## Rb3BAsP (Cc)
HSE06 results
calculated band gap: 2.28 eV

## Au2SnBi (Pmmn)
r2SCAN+rVV10 results
remark: metallic, and in good metals electrons carry most of the heat
B/G: 4.42
compressional wave velocity: 3.10 km/s
transverse speed of sound: 1.29 km/s
mean acoustic wave velocity: 1.46 km/s
Debye temp.: 151 K
minimum lattice thermal conductivity: 0.38 W/m·K

## Ba2SrPt4Sn3 (#115)
r²SCAN results
DOS(EF): 0.52 per eV per atom

## Sc3Rh5Pd2P2 (#139)
r²SCAN results
unscreened plasma energy of the conduction electrons: 3.68 eV
smallest eigenvalue of the unscreened plasma frequency tensor: 3.07 eV
lowest-energy plasmon: 8.21 eV
percentage of solar radiation absorbed by an opaque slab: 43 %
light transmittance τv of a 10 nm layer: 20 %
width of the photon-energy range with hyperbolic dispersion: 0.00 eV

## Yb4Ni10Ga21 (#12)
r²SCAN results
average volume per atom: 15.0 Å^3/atom

## PdInTe (F-43m)
r²SCAN results
ε2 at 3 eV excluding the intraband (Drude) term: 14
ε2 at 5 eV excluding the intraband (Drude) term: 8.5

## Mo3As7 (#229)
r²SCAN results
ΔEf: -0.16 eV/atom

## HfTi2Rh (#123)
r²SCAN results
mean atoms-in-molecules (AIM) charge on Hf: -0.22 e
mean atoms-in-molecules (AIM) charge on Ti: 0.93 e
mean atoms-in-molecules (AIM) charge on Rh: -1.65 e

## ordered Hf0.25Ti0.75Sb0.5As0.5 (#156)
r²SCAN results
single-crystal elastic constant C11: 172 GPa
single-crystal elastic constant C12: 72.9 GPa
single-crystal elastic constant C13: 87.9 GPa
single-crystal elastic constant C33: 183 GPa
single-crystal elastic constant C44: 108 GPa
single-crystal elastic constant C14: -2.9 GPa

## CaPtGa3 (I4mm)
r²SCAN results
L* value: 87
a* value: -4
b*: 13
metric chroma C*ab: 14

## Zr2TiV (#225)
r²SCAN results
real part of the relative permittivity at 633 nm: 1.8
ε″(633 nm): 16

## Ni3GaB (#194)
r²SCAN results
single-crystal elastic constant C11: 257 GPa
single-crystal elastic constant C12: 168 GPa
single-crystal elastic constant C13: 167 GPa
single-crystal elastic constant C33: 317 GPa
single-crystal elastic constant C44: 112 GPa